Simulation summary

Task: estimate the TASK result for Co4Rh (I4/m, no. 87).
Answer: magnetic moment per atom 1.70 μB/atom